- monoclinic Cs3SmP2S8 (No. 14), (001) facet, terminated by Cs over S, from the bulk band edges: hybrid DFT (HSE06) (remark: 4f levels left out) electron affinity 1.4 eV